DFT results

Q: What does ωB97X-D3(BJ) give for the gas-phase ligand exchange NbCl5 + AlH3 → NbHCl4 + AlH2Cl?
A: The newly formed Nb–H bond distance in product 1 is 1.70 Å, the Mayer bond order of the new Nb-H bond in the first product is 0.95, the Hirshfeld charge q(Nb) in the first product is 0.70 e, the d(Al–Cl) of the new bond in the second product is 2.10 Å, the MBO(Al–Cl) for the new bond in the second product is 1.18 and the Hirshfeld atomic charge of Al in the second reaction product is 0.52 e.

Q: What does harmonic transition-state theory on RPBE//rev-vdW-DF2 give for the reaction AlCpCl* → Al(Cp)* + Cl* on Al-terminated Al3Ta(110)?
A: The lg(k_fwd/s⁻¹) at 200 °C is 8.8, the lg(k_fwd/s⁻¹) at 300 °C is 9.4, the lg(k_fwd/s⁻¹) at 400 °C is 9.9 and the log10 kb (s⁻¹ per site, unit coverages) at 300 °C is 12.1.

Q: What does PBEsol ΔSCF on r²SCAN+rVV10 geometries give for an F atom (in F5W; bonded to W; F-W 1.86 Å; one of 2 alike) of reacted WF6 (split into F5W (on Hf and O) and F (on Hf)) on bare monoclinic HfO2(-111) (coverage 0.76 per nm²) (remark: not checked against measurements; other products may be lower)?
A: The F 1s core-electron binding energy shift (ΔCEBE) relative to F bound to W in an isolated WF6 molecule is -3.69 eV.

Q: What does PBE0-D3(BJ) give for gaseous Zr(NMe2)4(SMe2)?
A: The r_min(Zr–N), centre to ligand is 2.064 Å, the maximum centre–ligand Zr–N bond distance is 2.075 Å, the r(Zr-S) between the central atom and the ligand is 2.950 Å, the IAO partial charge of the central Zr atom is 1.34 e and the Bader charge of the central Zr atom is 2.40 e.

Q: What does r²SCAN+rVV10//rev-vdW-DF2 give for dissociation of adsorbed SiF2I into SiF2* and I* on Si-terminated NbSi2(10-12) (remark: not checked against measurements)?
A: The ΔEr (each adsorbed species calculated separately) is -0.44 eV.

Q: What does PBEsol (partly with r²SCAN force constants) + T-matrix and Boltzmann transport give for P on the Ga site (P_Ga) in zinc-blende GaAs (charge-neutral) (remark: the same calculation in r2SCAN missed its lab check; from a small supercell, whose images affect the defect strongly; the force constants are rough)?
A: The lattice thermal conductivity κL (300 K, 1e17 defects/cm³) is 35.7 W/m-K, the phononic thermal conductivity at 300 K with 1 × 10¹⁸ defects per cubic centimeter is 34.1 W/m-K, the κph (T = 300 K, n_def = 1 × 10¹⁹ cm⁻³) is 27.0 W/m-K, the phonon thermal conductivity at 300 K and a defect density of 1 × 10²⁰ cm⁻³ is 15.2 W/m-K and the lattice thermal conductivity at 300 K for a defect concentration of 1 × 10²¹ cm⁻³ is 5.34 W/m-K.

Task: estimate the GGA-PBEsol result for a freestanding 1.2 nm (110) film of CoAl in Pm-3m, No. 221 (6 atomic layers thick, top surface covered by an ordered hydrogen overlayer at 8.9 atoms nm⁻²).
Answer: adsorption height of H relative to the highest film atom 0.88 Å and d_min(H_ads–Co) 1.71 Å

Q: What does r²SCAN + T-matrix and Boltzmann transport give for Zn on the Si site (Zn_Si) in 4H-SiC in P6_3mc, No. 186 (4H phase, Si h-site, charge q = 0, 2 unpaired spins, defect density 1e20 cm⁻³, isotropic average) (remark: this method missed its lab check; leaves out scattering by the defect's spin or reorientation; rough, as its electronic state depends on the k-points)?
A: The lattice thermal conductivity at 300 K with a boundary scattering length of 20 nm is 23.7 W/m-K, the lattice thermal conductivity at 300 K with a boundary scattering length of 100 nm is 47.4 W/m-K and the lattice thermal conductivity at 300 K with a boundary scattering length of 1000 nm is 80.2 W/m-K.

Task: estimate the r²SCAN+rVV10 result for wurtzite AlN with Y on 41.7% of the cation sites (stress-free, one quasi-random Al28Y20N48 cell).
Answer: V per cation 26.28 Å3, c/a 1.524 and mean internal coordinate u 0.3967

Task: estimate the HSE06 hybrid DFT result for Re_Mo–V_Te complex in free-standing monolayer 2H-MoTe2 (remark: such sites, shapes and spins missed their lab check).
Answer: QB(Re) at q = -1 0.07 e

Q: What does ωB97M-V//r²SCAN+rVV10 give for the reaction C5H13O3Si* + H* → C5H14O3Si at a full inhibitor layer of trimethoxy(propyl)silane (bound by Si(nPr)(OMe)3 + H* → SiC5H13O2* + CH4O; 1.6 per nm²) on amorphous Ta2O5 with 4.7 OH/nm² (lateral cell area: 1.27 nm²) (remark: r2SCAN+rVV10 missed its lab check on layers' densities and losses; one patch of a glass that a learned potential made; other bonds change too; the slab has a lower form)?
A: The reaction energy with products adsorbed is 0.51 eV, the ΔEr (gaseous product desorbed) is 2.52 eV and the energy required to desorb the gaseous product is 2.02 eV.

Q: What does ωB97M-V//r²SCAN+rVV10 give for MeCHO adsorbed on Si(100)-(2×1), with one OH and one H on each dimer, and every OH on the same side of the row (coverage 0.85 per nm², intact) (remark: not checked against measurements; at best metastable, as a reacted form is lower in r2SCAN+rVV10)?
A: The electronic adsorption energy ΔE_ads, exothermic negative is -0.58 eV.

Task: estimate the LAK + Boltzmann transport with a constant relaxation time result for TlCu4Se3 in P4/mmm (r2SCAN structure) (remark: the same calculation in r2SCAN missed its lab check on Hall coefficients for a constant mean free path; the mean Hall coefficient's sign depends on the scattering that is assumed; so anisotropic that a polycrystal's value can lie far from the mean).
Answer: ordinary RH (B ∥ a, B → 0, 295 K) -2.93 ×10⁻¹⁰ m³/C, 295 K low-field ordinary Hall coefficient (B along c, electrons negative, holes positive) 3.57 ×10⁻¹⁰ m³/C and direction-averaged ordinary low-field Hall coefficient RH at 295 K (negative for electrons) -0.761 ×10⁻¹⁰ m³/C

Task: estimate the r²SCAN+rVV10 result for hydroxylated monoclinic ZrO2(-111), with 4.5 bridging OH per nm² (1.33 nm² cell).
Answer: valence band edge of the top half of the slab, referenced to the vacuum level -6.50 eV and E_LUMO − E_vac for the upper half of the slab -2.13 eV

Task: estimate the CCSD(T)//ωB97X-D3(BJ) result for the gas-phase dissociative electron attachment e⁻ + SiMe3I → SiMe3 + I⁻ (remark: not checked against measurements).
Answer: thermodynamic threshold energy at 0 K 0.53 eV

Q: What does HSE06 on r²SCAN+rVV10 geometries give for Sc dopant on the Ga sublattice at the (10-10)-plane 180° domain wall in wurtzite GaN (IDB* boundary (zigzag), defect carrying charge 0, sheet density of one defect per 99 Å²) (remark: not checked against measurements)?
A: The Eb to the domain wall (positive if attractive) is 0.112 eV and the abs(E_domain 1 − E_domain 2) of the defect is 0.000 eV.